DFT results

Crystal	System	Theory	Remark	Minimum segregation energy over all sites, relative to a substitutional site in bulk Si (negative if bound) [eV]
As substituting for Si at the Σ5 (210)[001] symmetric tilt grain boundary in diamond-cubic Si	q = +1, boundary area per solute 0.99 nm²	PBEsol	not checked against measurements; no finite-size charge correction	-0.12